formula	space group	functional	result
VTaGe	P-62m	r²SCAN	average volume of tantalum atoms by Bader partitioning 16.2 Å3; average volume of vanadium atoms by Bader partitioning 11.4 Å3; average volume of germanium atoms by Bader partitioning 18.5 Å3
Ga2InAuLa	Imm2	r²SCAN	average volume of lanthanum atoms by Bader partitioning 23.6 Å3; average volume of gold atoms by Bader partitioning 26.8 Å3; average volume of indium atoms by Bader partitioning 21.5 Å3; average volume of gallium atoms by Bader partitioning 19.4 Å3
Cs2PtI6O18	R-3	r²SCAN	average volume of cesium atoms by Bader partitioning 32.4 Å3; average volume of platinum atoms by Bader partitioning 12.4 Å3; average volume of iodine atoms by Bader partitioning 17.3 Å3; average volume of oxygen atoms by Bader partitioning 15.6 Å3
LuRu3B2	P6/mmm	r²SCAN	average volume of lutetium atoms by Bader partitioning 13.7 Å3; average volume of ruthenium atoms by Bader partitioning 15.9 Å3; average volume of boron atoms by Bader partitioning 7.8 Å3
CoPTe	Pca2_1	r²SCAN	average volume of cobalt atoms by Bader partitioning 11.3 Å3; average volume of phosphorus atoms by Bader partitioning 16.7 Å3; average volume of tellurium atoms by Bader partitioning 22.1 Å3
TiBa2Se5	P2_1/c	r²SCAN+rVV10	average volume of barium atoms by Bader partitioning 26.5 Å3; average volume of titanium atoms by Bader partitioning 10.6 Å3; average volume of selenium atoms by Bader partitioning 33.2 Å3
Y6SiS5	C2/m	r²SCAN	average volume of yttrium atoms by Bader partitioning 15.4 Å3; average volume of silicon atoms by Bader partitioning 31.9 Å3; average volume of sulfur atoms by Bader partitioning 27.6 Å3
CrIn2RbF6	Pnnm	r²SCAN+U	average volume of rubidium atoms by Bader partitioning 26.1 Å3; average volume of indium atoms by Bader partitioning 31.4 Å3; average volume of chromium atoms by Bader partitioning 7.6 Å3; average volume of fluorine atoms by Bader partitioning 15.1 Å3
RbTlS2O8	R32	r²SCAN	average volume of rubidium atoms by Bader partitioning 26.3 Å3; average volume of thallium atoms by Bader partitioning 15.7 Å3; average volume of sulfur atoms by Bader partitioning 3.6 Å3; average volume of oxygen atoms by Bader partitioning 15.9 Å3
PaCo3P	I4mm	r²SCAN	average volume of protactinium atoms by Bader partitioning 18.3 Å3; average volume of cobalt atoms by Bader partitioning 11.8 Å3; average volume of phosphorus atoms by Bader partitioning 13.8 Å3
PtRh4La7	Cm	r²SCAN	average volume of lanthanum atoms by Bader partitioning 25.3 Å3; average volume of rhodium atoms by Bader partitioning 31.8 Å3; average volume of platinum atoms by Bader partitioning 33.5 Å3
Ca3Pd3Zn2	Cmcm	r²SCAN	average volume of calcium atoms by Bader partitioning 14.6 Å3; average volume of palladium atoms by Bader partitioning 29.1 Å3; average volume of zinc atoms by Bader partitioning 18.7 Å3
C6H8Ag2N4O6S	P-1	r²SCAN+rVV10	average volume of silver atoms by Bader partitioning 19.5 Å3; average volume of carbon atoms by Bader partitioning 8.8 Å3; average volume of oxygen atoms by Bader partitioning 16.8 Å3; average volume of nitrogen atoms by Bader partitioning 11.6 Å3; average volume of hydrogen atoms by Bader partitioning 3.5 Å3; average volume of sulfur atoms by Bader partitioning 3.6 Å3
C6H5Ag2ClO5S	P2_1/c	r²SCAN+rVV10	average volume of silver atoms by Bader partitioning 20.4 Å3; average volume of hydrogen atoms by Bader partitioning 3.8 Å3; average volume of carbon atoms by Bader partitioning 9.0 Å3; average volume of oxygen atoms by Bader partitioning 15.8 Å3; average volume of sulfur atoms by Bader partitioning 5.2 Å3; average volume of chlorine atoms by Bader partitioning 25.1 Å3
FeMnCuTe4	P4_122	r²SCAN	average volume of copper atoms by Bader partitioning 16.9 Å3; average volume of manganese atoms by Bader partitioning 12.7 Å3; average volume of iron atoms by Bader partitioning 12.7 Å3; average volume of tellurium atoms by Bader partitioning 33.1 Å3
LaGaO3	Pm-3m	r²SCAN	average volume of lanthanum atoms by Bader partitioning 17.6 Å3; average volume of gallium atoms by Bader partitioning 6.3 Å3; average volume of oxygen atoms by Bader partitioning 11.5 Å3
La3CaN	Pm-3m	r²SCAN+rVV10	average volume of calcium atoms by Bader partitioning 18.8 Å3; average volume of lanthanum atoms by Bader partitioning 36.9 Å3; average volume of nitrogen atoms by Bader partitioning 16.7 Å3
FeMoTi2	P4/mmm	r²SCAN	average volume of titanium atoms by Bader partitioning 10.4 Å3; average volume of molybdenum atoms by Bader partitioning 20.6 Å3; average volume of iron atoms by Bader partitioning 17.4 Å3
AuRh4Sc5	P4/mmm	r²SCAN	average volume of scandium atoms by Bader partitioning 10.3 Å3; average volume of rhodium atoms by Bader partitioning 23.4 Å3; average volume of gold atoms by Bader partitioning 26.0 Å3
SnInYLa	Amm2	r²SCAN	average volume of lanthanum atoms by Bader partitioning 26.2 Å3; average volume of yttrium atoms by Bader partitioning 20.1 Å3; average volume of indium atoms by Bader partitioning 35.5 Å3; average volume of tin atoms by Bader partitioning 39.7 Å3
AuCoTe4	C2/m	r²SCAN+rVV10	average volume of cobalt atoms by Bader partitioning 12.4 Å3; average volume of gold atoms by Bader partitioning 22.9 Å3; average volume of tellurium atoms by Bader partitioning 27.8 Å3
FeSrF4	I4/mcm	r²SCAN+U	average volume of strontium atoms by Bader partitioning 16.0 Å3; average volume of iron atoms by Bader partitioning 11.9 Å3; average volume of fluorine atoms by Bader partitioning 15.0 Å3
AgRh5Ca2B2	P4/mbm	r²SCAN	average volume of calcium atoms by Bader partitioning 11.5 Å3; average volume of rhodium atoms by Bader partitioning 17.8 Å3; average volume of silver atoms by Bader partitioning 17.3 Å3; average volume of boron atoms by Bader partitioning 7.4 Å3
Mn3As2	Cmc2_1	r²SCAN	average volume of manganese atoms by Bader partitioning 12.7 Å3; average volume of arsenic atoms by Bader partitioning 23.8 Å3
Ba3Zr2VO9	C2/m	r²SCAN+U	average volume of barium atoms by Bader partitioning 21.6 Å3; average volume of zirconium atoms by Bader partitioning 9.9 Å3; average volume of vanadium atoms by Bader partitioning 7.0 Å3; average volume of oxygen atoms by Bader partitioning 13.1 Å3
Ba2NpO2(PO4)2	C2/m	r²SCAN+U	average volume of barium atoms by Bader partitioning 24.9 Å3; average volume of neptunium atoms by Bader partitioning 14.6 Å3; average volume of phosphorus atoms by Bader partitioning 2.9 Å3; average volume of oxygen atoms by Bader partitioning 16.3 Å3
Al5Si	Cmmm	r²SCAN	average volume of aluminum atoms by Bader partitioning 14.0 Å3; average volume of silicon atoms by Bader partitioning 23.1 Å3
C10H10MnN8O6	P-1	r²SCAN+rVV10	average volume of manganese atoms by Bader partitioning 10.5 Å3; average volume of carbon atoms by Bader partitioning 7.1 Å3; average volume of oxygen atoms by Bader partitioning 17.5 Å3; average volume of nitrogen atoms by Bader partitioning 13.7 Å3; average volume of hydrogen atoms by Bader partitioning 3.7 Å3
Co2Zr4N	Fd-3m	r²SCAN	average volume of zirconium atoms by Bader partitioning 15.0 Å3; average volume of cobalt atoms by Bader partitioning 20.2 Å3; average volume of nitrogen atoms by Bader partitioning 12.0 Å3
ZnV4	I4/mmm	r²SCAN	average volume of vanadium atoms by Bader partitioning 13.1 Å3; average volume of zinc atoms by Bader partitioning 16.2 Å3
BaZnCrF7	P21/c	r²SCAN+U	average volume of barium atoms by Bader partitioning 23.3 Å3; average volume of zinc atoms by Bader partitioning 8.6 Å3; average volume of chromium atoms by Bader partitioning 7.5 Å3; average volume of fluorine atoms by Bader partitioning 13.0 Å3
Na2CrO4	Cmcm	r²SCAN	average volume of sodium atoms by Bader partitioning 8.6 Å3; average volume of chromium atoms by Bader partitioning 7.2 Å3; average volume of oxygen atoms by Bader partitioning 17.6 Å3